[DFT (r2SCAN)] TaN (No. 187), structure type WC, tensile axis ∥ [2-1-10], other σ_ij = 0: strain perpendicular to both the pulling direction and [0001] at 1% axial extension = -0.3 %, strain perpendicular to both the pulling direction and [0001] at 2.5% axial extension = -0.7 %, strain perpendicular to both the pulling direction and [0001] at 5% axial extension = -1.3 %, strain perpendicular to both the pulling direction and [0001] at 7.5% axial extension = -1.9 %, strain perpendicular to both the pulling direction and [0001] at 10% axial extension = -2.6 %, strain perpendicular to both the pulling direction and [0001] at 12.5% axial extension = -3.2 %
[PBE0-D3(BJ)//ωB97X-D3(BJ)] gas-phase dissociative ionization e⁻ + Ru(acac)(CO) → Ru(acac)⁺ + CO + 2 e⁻, acac: acetylacetonato (remark: not checked against measurements): thermochemical onset at 0 K = 9.07 eV
[hybrid DFT (HSE06)] anatase TiO2 (No. 141), Al_Ti (remark: the carriers may be the host's own; a charge may not be stable; the host's gap is unsure; not checked against measurements): E(3+/2+) - E_VBM = 0.83 eV, E_CBM - E(3+/2+) = 2.85 eV
[DFT (r2SCAN)] amorphous In-Ga-Zn-O (In:Ga:Zn = 1:1:4), Ga atom (bonded to 4 O; 3.92 Å from the defect) at an O vacancy (charge 0; the missing O was bonded to 1 In, 1 Ga and 1 Zn; nearest metals Ga at 1.4 Å, In at 1.8 Å, Zn at 2.5 Å, In at 3.5 Å and In at 3.5 Å) (remark: not checked against measurements; a learned potential made the glass; with the core hole its sign may differ): initial-state Ga 1s core-level binding energy shift relative to the Ga average in the defect-free film = 0.42 eV, ΔE_B(Ga 1s, initial state) with respect to the same site in the defect-free cell = 0.01 eV
[ωB97M-V//ωB97X-D3(BJ)] gas-phase dissociative ionization e⁻ + MoO2Cl(OMe) → MoOCl(OMe) + O⁺ + 2 e⁻ (remark: not checked against measurements): thermochemical onset at 0 K = 19.82 eV
[RPBE on r²SCAN geometries] Ta2N (No. 162), Ag_Ta (remark: not checked against measurements): solution energy of Ag relative to bulk Ag and bulk Ta = 3.19 eV
[hybrid DFT (HSE06)] β-Si3N4 (P63/m), Mg on Si's site next to O on N's site, charge +1, spin 1, on the N site with 3 Si at a mean 1.74 Å, about C1 symmetry, nucleus: Si with 4 N at 1.71 to 1.74 Å, 4.12 Å from the atom with the most spin (remark: the isotropic part lacks core polarization): ²⁹Si HFC A_xx (principal value of smallest magnitude) = 12.9 MHz, intermediate-magnitude principal value of the ²⁹Si hyperfine tensor = 13.3 MHz, ²⁹Si principal hyperfine coupling constant of largest magnitude = 13.8 MHz
[HSE06-D3(BJ)//r²SCAN+rVV10] methylated amorphous SiO2 with 2.8 Si-CH3/nm² and 1.4 OH/nm² (model of SiOCH), reaction OH* + Hacac → acac* + H2O (Hacac = acetylacetone (enol)), 1.45 nm² surface unit cell (remark: not checked against measurements; one patch of a glass that a learned potential made; the slab may have a lower form): adsorbed-product state energy with respect to the isolated reactants = 0.17 eV, E(separated products) − E(separated reactants) = 0.22 eV, energy required to desorb the gaseous product = 0.05 eV